Calculations on trigonal GeSiC [P3m1] (under 9 GPa) with PET-OMat-S (machine-learned potential) yield a frequency of the lowest Γ-point optical mode (negative values denote imaginary frequencies) of 113.3 cm-1.
Calculations on tetragonal Si3CGe2 [I-4m2] (under uniaxial strain of -3.6% in the [110] direction) with r2SCAN meta-GGA yield a ⟨ε⊥⟩ of 0.992 %.
With SOGGA11, we obtain for SrCd5 [P6/mmm] (remark: doubtful: it relaxed to a cell whose proportions differ from the given one's by over 8%) a mean density of states in a window of roughly ±0.2 eV centred on EF of 0.511 states/eV per atom.
Calculations on LiCdSb [P63mc] with PET-OMat-S+D3(BJ) (machine-learned potential) yield a frequency of the lowest Γ-point optical mode (negative values denote imaginary frequencies) of 43.14 cm-1.